bcc W Σ5 (310)[001] symmetrical tilt grain boundary containing S, solute in interstitial positions, 3.15 per nm² of boundary area
functional: r²SCAN + Landauer transport
remark: this method missed its lab check on pure metals' clean boundaries; the solute changed the boundary's structure; the functionals differ widely on the added resistance; may not be converged
increase in resistance-area product over the clean boundary: 0.16 fΩ m²
specific resistance: 1.29 fΩ m²
average reflection probability R: 52.9 %
area-normalised Landauer conductance, G/A: 0.4100 ×10¹⁵ S/m²

Ni at the Σ9 (111)/(-1-15)[1-10] asymmetric tilt grain boundary in fcc Cu, sitting substitutionally on Cu positions, solute excess counted as 1.0 solute atoms per nm²
functional: PBEsol + Landauer transport
remark: the same calculation in r2SCAN missed its lab check on pure metals' clean boundaries; a lower structure may exist; the solute hardly binds there; the solute's site lies off the boundary plane; may not be converged
increase in resistance-area product over the clean boundary: 0.007 fΩ m²
specific resistance: 0.151 fΩ m²
electron reflection coefficient R (mean), (111) side incidence: 13.8 %
electron reflection coefficient R (mean), (1̄1̄5) side incidence: 15.1 %
area-normalised Landauer conductance, G/A: 0.9609 ×10¹⁵ S/m²

Ta solute at the fcc Ir Σ5 (001) twist boundary, sitting substitutionally on Ir positions, solute excess counted as 1.35 solute atoms per nm²
functional: r²SCAN + Landauer transport
remark: this method missed its lab check on pure metals' clean boundaries; may not be converged
increase in resistance-area product over the clean boundary: 0.072 fΩ m²
specific resistance: 0.676 fΩ m²
average reflection probability R: 57.8 %
area-normalised Landauer conductance, G/A: 0.8551 ×10¹⁵ S/m²

Cu impurity in a Σ3 [11̄0](112) symmetric tilt boundary of FCC Al, sitting substitutionally on Al positions, solute excess counted as 5.12 solute atoms per nm²
functional: LAK + Landauer transport
remark: the same calculation in r2SCAN missed its lab check on pure metals' clean boundaries; may not be converged
increase in resistance-area product over the clean boundary: 0.073 fΩ m²
specific resistance: 0.423 fΩ m²
average reflection probability R: 37.0 %
area-normalised Landauer conductance, G/A: 0.8732 ×10¹⁵ S/m²

Cl substituting for Cu at the Σ5 (310)[001] symmetric tilt grain boundary in θ-CuAl2, 1.1 solutes per nm² of boundary
functional: r²SCAN + Landauer transport
remark: this method missed its lab check on pure metals' clean boundaries; may include another fault beside the boundary; may not be converged
increase in resistance-area product over the clean boundary: 0.246 fΩ m²
specific resistance: 0.748 fΩ m²
average reflection probability R: 40.9 %
area-normalised Landauer conductance, G/A: 0.5471 ×10¹⁵ S/m²

Mo substituting for Ni at the Σ9 (221)[1-10] symmetric tilt grain boundary in CsCl-type NiAl, 1.35 solute atoms per nm²
functional: r²SCAN + Landauer transport
remark: this method missed its lab check on pure metals' clean boundaries; a lower structure may exist; may not be converged
increase in resistance-area product over the clean boundary: 0.14 fΩ m²
specific resistance: 1.25 fΩ m²
average reflection probability R: 57.0 %
area-normalised Landauer conductance, G/A: 0.4561 ×10¹⁵ S/m²